LaPdZnGe2 (I-4m2), -1% biaxial strain in the (110) plane
functional: r²SCAN
remark: without LO-TO splitting
maximum zone-center phonon frequency (no LO-TO splitting): 237 cm-1

Ca2ZnH3O3F3 (Cm)
functional: SevenNet-0+D3(BJ) (machine-learned potential)
compression modulus: 34 GPa

VPt$_5$ (Cmmm)
functional: AM05
magnetization M: 0.10 μB/atom

B$_2$Cl$_3$I$_3$ (Pm), at p = 4.5 GPa
functional: GW (G0W0@HSE06)
calculated bandgap: 4.66 eV

Sn$_4$Si$_3$Ge$_3$ (Cm)
functional: r²SCAN
remark: doubtful: the gap is so narrow that the bands may be inverted
m$_h$* (harmonic average over directions): 0.059 m0

InSbGeSe$_4$ (R3m)
functional: vdW-DF2
remark: doubtful
CBM effective mass: 0.26 m0

BaTiF$_6$ (Fm$\bar{3}$m)
functional: revTPSS
volume: 22.6 Å³/atom

Zr$_3$InN (Pm$\bar{3}$m)
functional: SCAN
formation enthalpy: -1.03 eV/atom

Ca$_4$NAsTe (Cmcm)
functional: PBEsol
volume: 23.9 Å³/atom

PdAuIn$_2$ (Fm$\bar{3}$m)
functional: LDA
volume: 17.7 Å³/atom

La2ScSn2 (Immm)
functional: PET-OMAD-S (machine-learned potential)
remark: without LO-TO splitting
maximum zone-center phonon frequency (no LO-TO splitting): 215 cm-1

BaCaSn2O6 (Imm2)
functional: r²SCAN
remark: without LO-TO splitting
maximum zone-center phonon frequency (no LO-TO splitting): 745 cm-1

lithium aluminum selenide (P-3m1, trigonal)
functional: PBEsol
remark: without LO-TO splitting
maximum zone-center phonon frequency (no LO-TO splitting): 426 cm-1

TiGeSi (Imm2)
functional: LDA
volume: 14.4 Å³/atom

HfZr3Hg2 (P4mm)
functional: HISS
c$_{33}$: 143.1 GPa
c$_{44}$: 106.2 GPa
VRH Poisson's ratio: 0.281
polycrystalline longitudinal sound velocity: 4.333 km/s
polycrystalline shear wave velocity: 2.392 km/s
Debye temperature (elastic): 282.3 K

Mg$_3$ZnO$_4$ (Pm$\bar{3}$m), +1% (001) biaxial strain
functional: HSE06+BSE
RI at 589 nm (incl. excitons): 1.875